Simulation summary

DFT (r2SCAN) predicts that a Cr substitutional on Fe (next to 8 Fe) in D03 Fe₃Ge (1 of 24 replaced) has a DOS within ~0.4 eV of E_F of 0.737 states/eV per atom and a maximum local spin moment of 2.735 Bohr magnetons.
hybrid DFT (HSE06) predicts that a neutral In-on-Yb antisite in YbCoIn5 (P4/mmm) (28-atom cell) (remark: doubtful) has a DOS within ~0.4 eV of E_F of 0.387 states/eV per atom.
hybrid DFT (HSE06) predicts that Ni2Pt2Ag5 (Immm) has a DOS within ~0.4 eV of E_F of 0.289 states/eV per atom, a spin polarisation near the Fermi level of -18.84 % and a maximum local spin moment of 1.270 Bohr magnetons.
hybrid DFT (HSE06) predicts that Ru₂Cu₇Al₃ (P3m1) has a DOS within ~0.4 eV of E_F of 0.310 states/eV per atom.
vdW-DF2 predicts that NbAu2 (P6/mmm) has a DOS within ~0.4 eV of E_F of 0.400 states/eV per atom.
DFT (PBEsol) gives a neutral Pd vacancy defect in palladium monotelluride (R3m) (simulation box of 30 atoms) a DOS within ~0.4 eV of E_F of 0.462 states/eV per atom.
SCAN+rVV10 gives neutral O at an interstitial site in Li₂WF₆ (P-31m) (simulation box of 27 atoms) a DOS within ~0.4 eV of E_F of 0.557 states/eV per atom.
mBEEF predicts that a vanadium substitutional on Ta in Ta₂RhC (R-3m) (1 of 14 replaced) has a DOS within ~0.4 eV of E_F of 0.555 states/eV per atom.
DFT (PBEsol) predicts that a Lu substitutional on Y (12-fold site) in Y₈Te (P-62m) (1 of 24 replaced) has a DOS within ~0.4 eV of E_F of 1.262 states/eV per atom.
DFT (PBEsol) gives Co₈PdS₈ (I4/mmm) a DOS within ~0.4 eV of E_F of 0.463 states/eV per atom.
hybrid DFT (HSE06) gives neutral antisite Mg on the Al sublattice in MgAu₈Al₂ (P-1) (simulation box of 33 atoms) a DOS within ~0.4 eV of E_F of 0.212 states/eV per atom.
DFT (r2SCAN) predicts that Fe substituting for Ni (4-fold site) in Y2RhNi3Ga4 (C222) (1 in 9) has a DOS within ~0.4 eV of E_F of 0.584 states/eV per atom, a spin polarisation near the Fermi level of -2.26 %, a total spin magnetic moment of the cell of 2.409 Bohr magnetons and a maximum local spin moment of 2.897 Bohr magnetons.
DFT (PBEsol) predicts that a Zr substitutional on Mo in molybdenum mononitride (P3m1) (1 of 18 replaced) has a DOS within ~0.4 eV of E_F of 0.523 states/eV per atom.
mBEEF predicts that Mg6IrBi2 (P31m) has a DOS within ~0.4 eV of E_F of 0.329 states/eV per atom.
MS1 predicts that a Bi substitutional on Si (site 2 of 2) in Co₆Hf₂ZrSi₆ (Fmmm) (1 of 18 replaced) has a DOS within ~0.4 eV of E_F of 0.442 states/eV per atom.
DFT-LDA gives Ga3Al2As5 (C2/m) a DOS within ~0.4 eV of E_F of 0.464 states/eV per atom.